Calculated properties

r2SCAN on r2SCAN+rVV10 geometries run on amorphous InGaZnO4 with 6.9 OH per nm², Mo atom (in ClMoO2; bonded to 2 O and Cl, and to O of the surface) of reacted MoO2Cl2 (split into ClMoO2 (on O) and Cl (on Ga)), coverage 0.86 per nm² (remark: one small patch, and a learned potential made the glass; the surface is metastable, as it has a lower form; other products may be lower; less sure, as electrons probably drifted into a level that the hole pulls down) finished: QTAIM charge of Mo in the presence of the core hole, including the hole's charge = 2.26 e, change in adsorbate Bader electron population from the ground state to the core-hole state (overestimates electron transfer) = 0.49
ωB97M-V/SMD//B3LYP-D4 with 12 explicit outer waters and a learned potential's vibrations run on aqueous conversion of [Hf(SO4)(OH)2(H2O)3] (octahedral, singlet, ligand bound by 1 sulfuryl O) to [Hf(SO4)(OH)2(H2O)4] (square antiprismatic, singlet, ligand bound by 2 sulfuryl O), balanced by liquid water; ligand, in any protonation state: sulfate (remark: not checked against measurements; unsure by about 10 kJ/mol) finished: standard Gibbs free energy change at 25 °C = 13.0 kJ mol⁻¹
ωB97M-V//ωB97X-D3(BJ) run on gas-phase bond fission of NiPr yielding (CH3)2CN + H, parent molecule: isopropylnitrene (remark: not checked against measurements) finished: 0 K bond dissociation energy = 1.15 eV
r2SCAN + T-matrix and Boltzmann transport run on AlN, substitutional Mg impurity at the Al site (MgAl), charge state -1, free-carrier scattering neglected, defect concentration 1 × 10²⁰ cm⁻³ (remark: this method missed its lab check on dopants that give free carriers) finished: mean phonon-defect scattering rate at 2 THz (mass perturbation only) = 0.0011 ns⁻¹, mean phonon-defect scattering rate at 3 THz (mass perturbation only) = 0.0058 ns⁻¹, mean phonon-defect scattering rate at 4 THz (mass perturbation only) = 0.019 ns⁻¹, mean phonon-defect scattering rate at 6 THz (mass perturbation only) = 0.13 ns⁻¹, mean phonon-defect scattering rate at 8 THz (mass perturbation only) = 0.94 ns⁻¹, mean phonon-defect scattering rate at 12 THz (mass perturbation only) = 1.8 ns⁻¹
r2SCAN ΔSCF on HSE06 geometries run on amorphous InGaZnO4 capped with amorphous SiO2, mean line of the regular Zn atoms inside the amorphous InGaZnO4 in a stack (remark: one small model of the interface) finished: Zn 2p3/2 core level to amorphous InGaZnO4 VBM energy separation (calibrated to one measured peak) = 1019.91 eV
ωB97M-V//PBE0-D3(BJ) run on gas-phase reaction AlCl3 → AlCl2 + Cl (remark: not checked against measurements) finished: ΔH_diss(298 K) of the bond = 487.8 kJ mol⁻¹, free energy change ΔG for the reaction at 298 K, 1 bar = 446 kJ mol⁻¹, free energy change ΔG for the reaction at 500 K, 1 bar = 417 kJ mol⁻¹, free energy change ΔG for the reaction at 700 K, 1 bar = 388 kJ mol⁻¹
PBEsol run on Co at the Σ5 (310)[001] symmetric tilt grain boundary in fcc Ir, one solute atom per 0.94 nm² (remark: the same calculation in r2SCAN missed its lab check) finished: impurity segregation energy from substitutional solution in bulk iridium, energetically most favourable site (negative if bound) = -0.14 eV
transition-state theory on ωB97M-V//r2SCAN+rVV10 run on H-covered Si(001)-2×1 with rebonded SB steps, reaction SiCl4(g) + H* → SiCl3* + HCl(g) (exchange with a surface group; the two bonds swap partners) at a surface Si atom that is rebonded to a step, 4.73 nm² supercell (remark: not checked against measurements; a lower path may exist) finished: log10 k (s⁻¹) for barrier crossing from the adsorbed state, 800 °C = 3.1, log10 k (s⁻¹) for barrier crossing from the adsorbed state, 1000 °C = 4.7
r2SCAN+rVV10 run on hydroxylated wurtzite ZnO(0001), with 5.6 bridging OH per nm², after replacing 5.5 OH per nm² by Br, 1.08 nm² cell (remark: from a provisional projection; the polar slab has an unscreened field) finished: baseline mean ICOHP per surviving Zn–O back bond, prior to modification, surface Zn that goes on to bond 1 added Br = -1.97 eV, average Zn-O back-bond ICOHP after surface modification (unbroken bonds, surface Zn with 1 added Br) = -1.98 eV
r2SCAN+rVV10 run on GaEt3 adsorbed on TiN(111), with a full layer of NH in the places of the next N, coverage 1.08 × 10¹⁴ cm⁻², molecular state (remark: not checked against measurements; an idealized termination) finished: Ead (negative values indicate attraction to the surface) = -0.85 eV
harmonic transition-state theory on RPBE//rev-vdW-DF2 run on reaction CHCHCHCCH* + O* → CHCCHCHC* + OH* on the Ru(10-11) surface finished: log10(kf/s⁻¹) at 200 °C, per site at unit coverages = 0.6, log10(kf/s⁻¹) at 300 °C, per site at unit coverages = 2.8, log10(kf/s⁻¹) at 400 °C, per site at unit coverages = 4.4, log10 of the reverse rate constant in s⁻¹ at 300 °C, per site at unit coverages = 4.3
r2SCAN run on ferroelectric orthorhombic HfO2, substitutional Ru impurity at the Hf site (RuHf) (remark: the spin is unsure) finished: local magnetic moment on the Ru atom in charge state -1, within its PAW sphere = 0.87 μ_B
rev-vdW-DF2 on r2SCAN+rVV10 geometries run on densified amorphous SiO2, one NO molecule, at one cell's lowest site, centred 2.58 Å from the nearest atom of the undisturbed glass, closest contact N to O 2.68 Å (remark: not checked against measurements; the glass is a bond-switching model; the search can miss sites where the gas takes an electron or reacts) finished: E(host + dissolved gas) − E(host) − E(free gas) = -0.07 eV
HSE06 on r2SCAN+rVV10 geometries run on antipolar orthorhombic (Pbca) ZrO2 doped with 6.25 cat.% Al, charge-compensated by oxygen vacancies on 1.56% of the O sites, lattice-matched to the polar phase's (111) plane under -3% biaxial strain, own minimum-energy orientation, cation disorder from a single Zr30Al2O63 SQS (remark: not checked against measurements) finished: calculated electronic band gap (counting any defect levels) = 5.3 eV
HSE06 run on wurtzite AlN with Er on 8.33% of the cation sites, stress-free, one quasi-random Al44Er4N48 cell, single domain (remark: not checked against measurements) finished: piezoelectric modulus e33 = 1.71 C/m2, piezoelectric modulus e31 = -0.65 C/m2, piezoelectric modulus e15 = -0.32 C/m2, effective e31 of a clamped film = -1.27 C/m2
HSE06 (relaxed in HSE06) run on interstitial H2O (molecular or as 2 OH) in a-In-Ga-Zn-O with In:Ga:Zn = 4:1:1, at a site beside a void where it rests at charge 0 as two hydroxyls, with O bonded to Zn at 2.08 Å, In at 2.26 Å, In at 2.26 Å, and O bonded to In at 2.09 Å, In at 2.17 Å, Fermi level at the conduction band minimum, against water vapour (remark: a learned potential made the glass; not checked against measurements, and a related check on crystals missed; without dispersion; one site in one model) finished: formation energy of the defect in the 0 charge state = -0.78 eV
r2SCAN-D4//PBE0-D3(BJ) run on gas-phase reaction Ni(CO)3(NMe3) → Ni(CO)2(NMe3) + CO (remark: this method missed its lab check) finished: ΔH_diss(298 K) of the bond = 139.6 kJ mol⁻¹
HSE06 ΔSCF run on (001)-oriented monoclinic HfO2 on amorphous SiO2, added Hf atom (bonded to 5 O at 1.91 to 2.16 Å; 1.4 Å into the amorphous SiO2 from the interface) at interstitial Hf (charge +4; 1.4 Å into the amorphous SiO2 from the interface) in a stack (remark: atoms' shifts narrowly missed their lab check; one small model of the interface; includes a wider rearrangement of the stack; atoms move off their sites; the frozen core made Hf's shifts 21% too large in test molecules; includes this model's interface dipole) finished: Hf 4f CLS vs. the average BE in the defect-free m-HfO2 interior = 1.90 eV
BEEF-vdW on rev-vdW-DF2 geometries run on unmodified copper (111), ordered monolayer of the thiol C2H6S (R-SH → RS* + ½ H2, R = ethyl), packing density 4.55 molecules/nm², 1 per supercell (remark: not checked against measurements) finished: φ (uncoated substrate) = 4.98 eV
scalar-relativistic r2SCAN run on isolated neutral Cr–Zn diatomic system, Φ = V/VC, with VC the bare-nucleus Coulomb repulsion, lowest electronic state found (remark: not checked against measurements) finished: screening function φ(2 Å) = 0.000196, screening function φ(2.2 Å) = 1.71e-05, screening function φ(2.4 Å) = -7.01e-05
r2SCAN+rVV10 run on a 5-atom Cu cluster on monolayer WS2, lowest flat-lying form (remark: the flat form isn't level) finished: shortest Cu-Cu bond length in the cluster = 2.34 Å, shortest distance to a surface S atom = 2.21 Å, cluster net charge from Bader analysis = 0.56 e, cluster net spin magnetic moment from Hirshfeld analysis = 0.6 μ_B, E_adh, frozen free-cluster reference (positive = bound) = 3.01 eV
RPBE//rev-vdW-DF2 run on the reaction SiH2F* → SiHF* + H* on Si-terminated Mo5Si3(110) (remark: not checked against measurements) finished: ΔE_rxn (species adsorbed separately) = -0.01 eV
HSE06 on r2SCAN+rVV10 geometries run on Ga0.75Sc0.25N (wurtzite), La content 8.33% of cation sites, 0 GPa, one Ga32Sc12La4N48 quasirandom supercell, spatially uniform +P to −P switching through P6_3/mmc finished: calculated electronic band gap (at the transition state) = 2.4 eV
ωB97M-V//ωB97X-D3(BJ) run on the gas-phase dissociative electron attachment e⁻ + NMe2Pr → nPr + NMe2⁻, parent molecule: N,N-dimethylpropylamine (remark: not checked against measurements) finished: thermochemical onset at 0 K = 2.81 eV
PBEsol run on Ti-site-substituted SrTiO3 in the perovskite structure (1 Hf per 8 f.u.), stress-free, space group R3, pseudocubic axes a ≤ b ≤ c (remark: the same calculation in r2SCAN+rVV10 missed its lab check; the cell is polar, so this may be a frozen ferroelectric's response; omits the quantum motion that keeps real SrTiO3 non-polar) finished: soft-mode frequency along the a axis = 147 cm-1, b-axis soft-mode frequency = 147 cm-1, ω_soft (E ∥ c) = 147 cm-1, ratio of the soft-mode dielectric strength to the ionic permittivity along a = 0.18, fraction of the b-axis ionic permittivity due to the soft mode = 0.18, fraction of the c-axis ionic permittivity due to the soft mode = 0.18
B3LYP-D4/C-PCM run on second intermediate along the reaction coordinate for Ge–Sn cleavage by HF2⁻ in water (GeSn modeled as a Ge(OH)3-SnH3 cluster), 3 further explicit waters, etchant at 1 mol/L, associative path; at this point: with the bond broken and a new group on the center finished: Ge(central)–Sn(leaving) bond length = 4.282 Å, new Ge–F bond length = 1.763 Å, new bond–leaving group bond angle = 155 °
PBEsol at r2SCAN's lattice run on 4H-CSi in P6_3mc, hexagonal, pair made of a substitutional Cl impurity at the C site and an O interstitial (Cl_C–O_i), 4H polytype, charge -1, Cs symmetry, local vibrational mode: the only one found about its light atoms (remark: further local modes may be missing) finished: harmonic vibrational frequency = 1016 cm-1
scalar-relativistic PBE0 run on isolated neutral Xe–Au diatomic system, energies in the center-of-mass system, classical scattering by the repulsive branch of the lowest state identified (remark: not checked against measurements) finished: elastic momentum-transfer cross section Qm at 100 eV = 5.89 Å², elastic momentum-transfer cross section Qm at 300 eV = 3.92 Å², elastic momentum-transfer cross section Qm at 1000 eV = 2.30 Å², elastic momentum-transfer cross section Qm at 3000 eV = 1.28 Å²
rev-vdW-DF2 run on the reaction Ru(EtCp)* → Ru(cyclo[C(CHCH3)CHCHCHCH])* + H* on Al-terminated RuAl(100) (remark: this method puts whole depositions too far uphill) finished: ΔE_rxn (species adsorbed separately) = 0.64 eV
PBE0-D3(BJ) run on gas-phase reaction Ni(CO)3(PMe3) → Ni(CO)2(PMe3) + CO (remark: this method missed its lab check) finished: ΔH_diss(298 K) of the bond = 129.3 kJ mol⁻¹, reaction entropy at 298 K and 1 bar = 170 J/(mol K)
rev-vdW-DF2 run on adlayer of atomic Si on Si/Ti-terminated C54-TiSi2(131) (axes a < b < c), supercell area of 1.11 nm² (remark: the surface itself rearranges; at best metastable in rev-vdW-DF2) finished: Φ(θ = 18.1 nm⁻²) = 4.48 eV, adsorbate Bader charge, averaged over the adlayer, at 18.1 adsorbates/nm² = -0.08 e
r2SCAN-D4//ωB97X-D3(BJ) run on the gas-phase ion-pair formation e⁻ + Sn(O)Me2 → SnMe2⁺ + O⁻ + e⁻ (remark: not checked against measurements) finished: thermochemical onset at 0 K = 9.86 eV